Simulation summary

Task: estimate the r²SCANh result for AlSc11Bi12O48 in C2.
Answer: calculated band gap Eg 2.41 eV

Task: estimate the RPBE result for a (311) slab of NiGe2 in Cmce (spin-paired calculation).
Answer: surface energy 0.64 J m-2

Task: estimate the r²SCAN+rVV10 result for a (10-1) slab of CdAg2S2 in P21/c (remark: perhaps lowered by a distortion).
Answer: surface energy 0.52 J m-2

Q: What does the study of a defect in HSE06 (with r²SCAN's lattice and size correction) give for a Zr atom occupying an As lattice site (ZrAs) in Sm2As4O9 in P-1 (remark: 4f levels left out)?
A: The HSE06 donor ionization energy is 1.41 eV, the acceptor transition level of the defect above the valence band maximum (HSE06) is 3.25 eV and the deepest defect energy level above the VBM or below the CBM, whichever is closer (DFT-HSE06) is 1.41 eV.

Task: estimate the r²SCAN result for Sr2Cu5Al5 in Cmmm.
Answer: volume per atom 17.5 A^3/atom

Task: estimate the HSEsol result for scheelite-type ZrGeO4.
Answer: ΔHf -2.77 eV/atom

Q: What does r²SCAN+rVV10 give for Sc5Te6 in C2/m?
A: The surface energy of the most stable facet and termination is 0.51 J m-2.

Q: What does r²SCAN+rVV10 give for a neutral missing Ga atom (VGa) in monoclinic Ga2Se3?
A: The total magnetic moment difference (cell with one vacancy minus perfect cell) is 0.88 μ_B.

Q: What does GGA-PBEsol give for Zr4HfN6 in Cmcm?
A: The volume per atom is 11.9 A^3/atom.

Task: estimate the r²SCAN result for CoFe8 in I4/mmm.
Answer: magnetization M 2.56 μB per atom

Q: What does r²SCAN give for In3Rh4Ti in Im-3m?
A: The density ρ is 10.44 g/cm^3, the energy above the convex hull of competing phases is 43 meV atom⁻¹, the cohesive energy per atom is 4.81 eV/atom and the DOS at EF is 0.46 per eV per atom.

Task: estimate the r²SCAN result for HeZr3Ni6Si6 in P-1 (spin-paired calculation).
Answer: volume per atom 13.2 A^3/atom

Q: What does r²SCAN give for Ni9MgLa2 in R3m (remark: the magnetic order is undecided)?
A: The magnetization M is 0.17 μB per atom.

Task: estimate the HSE result for a neutral missing O atom (VO) in chernovite-(Y) (YAsO4).
Answer: total magnetic moment difference (cell with one vacancy minus perfect cell) 0.00 μ_B

Q: What does r²SCAN give for Zr2Ta3Ge4 in Pnma?
A: The modulus of rigidity is 97 GPa and the modulus of elasticity in tension is 245 GPa.

Task: estimate the r²SCAN result for the (100) surface of Ti6IrZn in Pm-3.
Answer: surface energy 2.06 J m-2

Task: estimate the r²SCAN result for Er2Ni12Ge7 in P-6.
Answer: density ρ 9.16 g/cm^3, energy above the convex hull of competing phases 9 meV atom⁻¹ and DOS at EF 0.44 per eV per atom

Task: estimate the r²SCAN+rVV10 result for Sc4SbS3 in P63/mmc.
Answer: magnetization M 0.00 μB per atom

Q: What does r²SCAN+rVV10 give for BaPd2Zn3 in Cmcm?
A: The ΔHf is -0.52 eV/atom.

Task: estimate the r²SCAN result for Ru2Pr3Ge2 in Pbcm (remark: 4f moments left out).
Answer: magnetization M 0.00 μB per atom

Task: estimate the HSE result for Lu3AlO6 in R-3.
Answer: magnetization M 0.00 μB per atom

Task: estimate the r²SCAN result for the (11-26) surface of Sm2Rh3Zn in R-3m.
Answer: surface energy 1.60 J m-2

Q: What does r²SCAN+D4 give for Bi2SeS2 in R3m?
A: The calculated band gap Eg is 0.90 eV.

Task: estimate the r²SCAN result for MoGdO5 in P21/c.
Answer: volume per atom 14.9 A^3/atom